Computed values

When Ar_i^{0} in Sr2Ir2GaSi (No. 99) (24-atom supercell, elemental reference states) is calculated with AM05 (remark: doubtful: it includes the strain energy of another functional's geometry), the energy of formation is 2.5 eV.

We ran PET-OMat-S (machine-learned potential) on a neutral H interstitial in YScAs2O8 (I-4m2) (36-atom cell, from the pure elements) and found that its energy of formation is 0.3 eV.

When Xe_i^{0} in RbCdGeAs2 (No. 2) (40-atom supercell, elemental reference states) is calculated with DFT (PBEsol), the energy of formation is 2.7 eV.

We ran DFT (PBEsol) on Al_i^{0} in LaAlTa2O8 (No. 8) (24-atom supercell, elemental reference states) and found that its energy of formation is 1.3 eV.

When a neutral N vacancy (next to 3 Nb and 3 Zr) in ZrTiNb2N4 (P3m1) (32-atom cell, from the pure elements) is calculated with TM (remark: doubtful: it includes the strain energy of another functional's geometry), the energy of formation is 3.3 eV.

We ran HSE06 hybrid DFT on Pt_i^{0} in Sr2PtH4 (No. 139) (35-atom supercell, elemental reference states) (remark: doubtful: it includes the strain energy of another functional's geometry) and found that its energy of formation is -0.6 eV.

We ran r2SCAN+rVV10 on V_O^{0} in spinel manganese dioxide (24-atom supercell, O-rich conditions) (remark: not the ground state) and found that its energy of formation is 4.0 eV.

When V_Zn^{0} (site 3 of 3) in ZrPt6Zn5 (No. 12) (36-atom supercell, elemental reference states) is calculated with r2SCAN meta-GGA (remark: doubtful), the energy of formation is 1.5 eV.

We ran MS-PBEl on V_Ti^{0} in ZrTiPd (No. 123) (54-atom supercell, elemental reference states) (remark: doubtful: it includes the strain energy of another functional's geometry) and found that its energy of formation is 2.8 eV.

We ran HSE06 hybrid DFT on a neutral H interstitial in Cd6HgTe7 (P1) (28-atom cell, from the pure elements) (remark: doubtful: it includes the strain energy of another functional's geometry) and found that its energy of formation is 1.8 eV.

We ran HSE06+D3(BJ) on V_Nb^{0} in NbW3S6Se2 (No. 156) (48-atom supercell, elemental reference states) (remark: doubtful: it includes the strain energy of another functional's geometry) and found that its energy of formation is 6.6 eV.

We ran optB86b-vdW on V_Sb^{0} in In3AlAs3Sb (No. 25) (32-atom supercell, elemental reference states) (remark: doubtful: it includes the strain energy of another functional's geometry) and found that its energy of formation is 2.5 eV.

We ran rev-vdW-DF2 on Ta_Al^{0} (next to 8 Al, 1 Nb, 1 Ta and 2 W) in TaNbWAl9 (No. 42) (36-atom supercell, elemental reference states) (remark: doubtful: it includes the strain energy of another functional's geometry) and found that its energy of formation is 0.8 eV.

We ran DFT-LDA on V_Ba^{0} in BaCaCdSb2 (No. 36) (30-atom supercell, elemental reference states) (remark: doubtful: it includes the strain energy of another functional's geometry) and found that its energy of formation is 4.0 eV.

We ran SevenNet-0 (machine-learned potential) on a neutral O interstitial in Zn2In3AlO8 (R-3m) (28-atom cell, from the pure elements) and found that its energy of formation is 1.6 eV.

When Y_i^{0} in Y8CP3S4 (No. 166) (32-atom supercell, elemental reference states) is calculated with SevenNet-l3i5 (machine-learned potential), the energy of formation is 3.9 eV.